First-principles data

Crystal, System, Functional, Remark, Total electron-impact ionization cross section Q_ion(100 eV) [Å²], Total electron-impact ionization cross section Q_ion(200 eV) [Å²], Total electron-impact ionization cross section Q_ion(500 eV) [Å²], Total electron-impact ionization cross section Q_ion(1000 eV) [Å²]
gaseous SiOClBr, name: bromochlorooxosilicon, binary-encounter-Bethe (BEB) theory on G0W0 levels//ωB97X-D3(BJ), not checked against measurements, 10.9, 8.54, 4.95, 2.98
gaseous GaMeCl2, name: dichloro(methyl)gallium, binary-encounter-Bethe (BEB) theory on G0W0 levels//ωB97X-D3(BJ), not checked against measurements, 12.1, 9.69, 5.87, 3.64
gaseous AlH2(SH), name: dihydrido(sulfanyl)aluminium, binary-encounter-Bethe (BEB) theory on G0W0 levels//ωB97X-D3(BJ), not checked against measurements, 7.57, 5.52, 3.03, 1.78